{"compound": "CoNi4Al3", "space_group": "Cmmm", "method": "DFT (r2SCAN)", "remark": "doubtful: it includes the strain energy of another functional's geometry", "energy relative to the composition-weighted average of Co₅Al₃ and Ni₅Al₃ in their Cmmm forms [meV/atom]": 49.31}